BaCa2S3 (P-3m1), valence-band holes / r2SCAN with spin–orbit coupling / Seebeck coefficient at room temperature and a carrier concentration of 1e+21 cm⁻³ 63 uV/K
Sr8Cu3In4N5 (Immm), valence-band holes / r2SCAN with spin–orbit coupling (remark: The undoped crystal's own electrons and holes change the coefficient by 10 μV/K or more up to 10²⁰ per cm³ at 300 K, up to 10²¹ at 600 K and up to 10²¹ at 900 K, and the second set's often at heavier doping and lower temperature too. Those values, of which some even have their sign reversed, hang on the overlap, and on giving electrons and holes the same relaxation time. r2SCAN can close a real gap) / Seebeck coefficient at room temperature and a carrier concentration of 1e+18 cm⁻³ -10 uV/K / Seebeck coefficient at room temperature and a carrier concentration of 1e+19 cm⁻³ -10 uV/K / Seebeck coefficient at room temperature and a carrier concentration of 1e+20 cm⁻³ -7 uV/K